Calculated properties

PET-MAD run on tetragonal KTi6Ru6Al2Bi2 [No. 115], temperature: 1200 finished: max(αa, αb, αc) − min(αa, αb, αc) for 300–1200 K (MD, universal ML potential) = 23.5 10⁻⁶/K